Calculated properties

Q: What does HSE06 with spin-orbit coupling give for I2 Na1 Tl1 [I4/mcm, tetragonal]?
A: The HSE06 direct–fundamental gap difference including SOC is 0.00 eV and the HSE06 energy gap without minus with spin-orbit interaction is 0.40 eV.

Q: What does HSE06 with spin-orbit coupling give for Ca1 F4 Pb1 [I41/amd, tetragonal]?
A: The HSE06 direct–fundamental gap difference including SOC is 0.21 eV and the HSE06 energy gap without minus with spin-orbit interaction is 0.42 eV.

Q: What does HSE06 with spin-orbit coupling give for As1 In2 Sb1 [I-42d, tetragonal]?
A: The HSE06 direct–fundamental gap difference including SOC is 0.00 eV and the HSE06 energy gap without minus with spin-orbit interaction is 0.18 eV.

Task: estimate the HSE06 with spin-orbit coupling result for TlLuMg3S5 [Pmm2].
Answer: HSE06 direct–fundamental gap difference including SOC 0.32 eV and HSE06 energy gap without minus with spin-orbit interaction 0.41 eV

Q: What does HSE06 with spin-orbit coupling give for SbSI [Pnma]?
A: The HSE06 direct–fundamental gap difference including SOC is 0.16 eV and the HSE06 energy gap without minus with spin-orbit interaction is 0.24 eV.

Q: What does HSE06 with spin-orbit coupling give for C4 Cu1 Na3 [R3m, rhombohedral]?
A: The HSE06 direct–fundamental gap difference including SOC is 0.15 eV and the HSE06 energy gap without minus with spin-orbit interaction is 0.02 eV.

Task: estimate the HSE06 with spin-orbit coupling result for 2H-PbI2.
Answer: HSE06 direct–fundamental gap difference including SOC 0.00 eV and HSE06 energy gap without minus with spin-orbit interaction 0.89 eV

Q: What does HSE06 with spin-orbit coupling give for Li2InGaTe4 [I-4]?
A: The HSE06 direct–fundamental gap difference including SOC is 0.00 eV and the HSE06 energy gap without minus with spin-orbit interaction is 0.30 eV.

Q: What does HSE06 with spin-orbit coupling give for Cu1 P3 Si2 [Imm2, orthorhombic]?
A: The HSE06 direct–fundamental gap difference including SOC is 0.00 eV and the HSE06 energy gap without minus with spin-orbit interaction is 0.00 eV.

Task: estimate the HSE06 with spin-orbit coupling result for Ba1 Cu1 Sb1 [P63/mmc, hexagonal].
Answer: HSE06 direct–fundamental gap difference including SOC 0.42 eV and HSE06 energy gap without minus with spin-orbit interaction 0.17 eV

Q: What does HSE06 with spin-orbit coupling give for Cs2HgSn [Cmcm]?
A: The HSE06 direct–fundamental gap difference including SOC is 0.00 eV and the HSE06 energy gap without minus with spin-orbit interaction is 0.02 eV.

Q: What does HSE06 with spin-orbit coupling give for Cu2 Se3 Si1 [Imm2, orthorhombic]?
A: The HSE06 direct–fundamental gap difference including SOC is 0.05 eV and the HSE06 energy gap without minus with spin-orbit interaction is 0.02 eV.

Q: What does HSE06 with spin-orbit coupling give for Bi1 La1 Na2 S4 [I-4m2, tetragonal]?
A: The HSE06 direct–fundamental gap difference including SOC is 0.02 eV and the HSE06 energy gap without minus with spin-orbit interaction is 1.05 eV.

Task: estimate the HSE06 with spin-orbit coupling result for Cs2 S3 Sn1 [C2/m, monoclinic].
Answer: HSE06 direct–fundamental gap difference including SOC 0.00 eV and HSE06 energy gap without minus with spin-orbit interaction 0.00 eV

Task: estimate the HSE06 with spin-orbit coupling result for SrCa2Br6 [Pbcn].
Answer: HSE06 direct–fundamental gap difference including SOC 0.00 eV and HSE06 energy gap without minus with spin-orbit interaction 0.13 eV

Task: estimate the HSE06 with spin-orbit coupling result for CuPt-ordered InGaP2 [R3m].
Answer: HSE06 direct–fundamental gap difference including SOC 0.00 eV and HSE06 energy gap without minus with spin-orbit interaction 0.04 eV

Task: estimate the HSE06 with spin-orbit coupling result for Al2 Mg2 Se5 [P-3m1, trigonal].
Answer: HSE06 direct–fundamental gap difference including SOC 0.00 eV and HSE06 energy gap without minus with spin-orbit interaction 0.14 eV

Task: estimate the HSE06 with spin-orbit coupling result for MoSI [F-43m].
Answer: HSE06 direct–fundamental gap difference including SOC 0.18 eV and HSE06 energy gap without minus with spin-orbit interaction 0.05 eV

Q: What does HSE06 with spin-orbit coupling give for Cl1 Lu1 S1 [Pmmn, orthorhombic]?
A: The HSE06 direct–fundamental gap difference including SOC is 0.00 eV and the HSE06 energy gap without minus with spin-orbit interaction is 0.04 eV.

Task: estimate the HSE06 with spin-orbit coupling result for Bi1 H3 La2 [P-3m1, trigonal].
Answer: HSE06 direct–fundamental gap difference including SOC 0.53 eV and HSE06 energy gap without minus with spin-orbit interaction 0.34 eV

Task: estimate the HSE06 with spin-orbit coupling result for Au3 Cs3 P2 [R-3m, rhombohedral].
Answer: HSE06 direct–fundamental gap difference including SOC 0.18 eV and HSE06 energy gap without minus with spin-orbit interaction 0.15 eV

Q: What does HSE06 with spin-orbit coupling give for trigonal Bi2Ge2Te5?
A: The HSE06 direct–fundamental gap difference including SOC is 0.00 eV and the HSE06 energy gap without minus with spin-orbit interaction is 0.84 eV.

Q: What does HSE06 with spin-orbit coupling give for Li5 Sb1 Sn1 Zn1 [R3m, rhombohedral]?
A: The HSE06 direct–fundamental gap difference including SOC is 0.97 eV and the HSE06 energy gap without minus with spin-orbit interaction is 0.18 eV.

Task: estimate the HSE06 with spin-orbit coupling result for Cl3 I1 W1 [Immm, orthorhombic].
Answer: HSE06 direct–fundamental gap difference including SOC 0.22 eV and HSE06 energy gap without minus with spin-orbit interaction -0.02 eV